Calculated properties

a-Al2O3/ML-MoS2, O atom (bonded to 2 Al at 1.72 to 1.74 Å with an angle of 119°; 3.1 Å from the defect's centre; 1.6 Å into the amorphous Al2O3 from the interface) at an O dangling bond (backed by two Al) (charge -1; 1.1 Å into the amorphous Al2O3 from the interface) in a stack
functional: HSE06 on HSE06+D3(BJ) geometries
remark: one small model of the interface; includes a wider rearrangement of the stack
q_O (IAO, ground state): -0.96 e

a-Al2O3 on (-201)-oriented β-Ga2O3, O atom (bonded to 3 Al at 1.76 to 1.84 Å; 2.4 Å from the defect's centre; 1.0 Å into the amorphous Al2O3 from the interface) at an O vacancy (charge 0; 1.9 Å into the amorphous Al2O3 from the interface) in a stack
functional: hybrid DFT (HSE06)
remark: one small model of the interface; the glass has partly ordered
q_O (IAO, ground state): -0.91 e

SiO2/4H-SiC(11-20), O atom (bonded to 3 Si at 1.76 to 1.86 Å; 3.6 Å from the defect's centre; 3.5 Å into the amorphous SiO2 from the interface) at an O vacancy (charge +2; 2.0 Å into the amorphous SiO2 from the interface) in a stack
functional: hybrid DFT (HSE06)
remark: one small model of the interface; atoms move off their sites
q_O (IAO, ground state): -0.82 e

amorphous HfO2/amorphous InGaZnO4 heterostructure, O atom (bonded to 1 H at 0.96 Å, 1 In at 2.23 Å and 2 Hf at 2.42 to 2.43 Å; bonded to the added H; 0.6 Å into the amorphous InGaZnO4 from the interface) at interstitial H (charge +1; 1.0 Å into the amorphous InGaZnO4 from the interface) in a stack
functional: hybrid DFT (HSE06)
remark: one small model of the interface
q_O (IAO, ground state): -0.79 e

monoclinic-phase (001) HfO2 on top of a-SiO2, O atom (bonded to 1 Si at 1.58 Å and 1 Hf at 2.03 Å with an angle of 114°; 3.2 Å from the defect's centre; 0.3 Å into the amorphous SiO2 from the interface) at an O vacancy with 2 Al in place of 2 Hf beside it (charge 0; 1.3 Å into the monoclinic HfO2 from the interface) in a stack
functional: hybrid DFT (HSE06)
remark: one small model of the interface
q_O (IAO, ground state): -0.87 e

amorphous Al2O3/amorphous InGa3Zn2O8 heterostructure, O atom (bonded to 1 Al at 1.77 Å, 1 Ga at 1.88 Å and 1 Zn at 1.99 Å; bonded to the added Al; 1.5 Å into the amorphous InGa3Zn2O8 from the interface) at Al on Ga's site (charge 0; 2.1 Å into the amorphous InGa3Zn2O8 from the interface) in a stack
functional: hybrid DFT (HSE06)
remark: one small model of the interface
q_O (IAO, ground state): -0.97 e

amorphous Al2O3 on monolayer WSe2, O atom (bonded to 1 H at 0.97 Å and 2 Al at 1.78 to 2.04 Å; 0.0 Å from the defect's centre; 1.7 Å into the amorphous Al2O3 from the interface) at an O dangling bond (backed by one Al) (charge -1; 1.7 Å into the amorphous Al2O3 from the interface) in a stack
functional: HSE06 on HSE06+D3(BJ) geometries
remark: one small model of the interface; includes a wider rearrangement of the stack; a bond of the stack has broken; the defect has rebonded away from its first site
q_O (IAO, ground state): -0.80 e

cation-terminated In0.5Ga0.5As(001)/Al2O3 heterostructure, O atom (bonded to 1 Si at 1.57 Å and 1 Al at 1.90 Å with an angle of 151°; bonded to the added Si; 0.4 Å into the amorphous Al2O3 from the interface) at a Ga dangling bond (backed by two As and one O) with Si in place of the Ga (charge +2; 0.9 Å into the In0.5Ga0.5As from the interface) in a stack
functional: hybrid DFT (HSE06)
remark: one small model of the interface; the alloy is an ordered stand-in; includes a wider rearrangement of the stack; the defect has rebonded away from its first site
q_O (IAO, ground state): -0.83 e

HfO2/SiO2 gate stack on Si(001), O atom (bonded to 1 Si at 1.69 Å and 2 Hf at 1.99 to 2.32 Å; 2.0 Å from the defect's centre; 0.3 Å into the amorphous SiO2 from the SiO2/HfO2 interface nearest the channel's upper face) at an O vacancy (charge 0; 0.5 Å into the amorphous SiO2 from the SiO2/HfO2 interface nearest the channel's upper face) in a stack
functional: hybrid DFT (HSE06)
remark: one small model of the interface
q_O (IAO, ground state): -0.80 e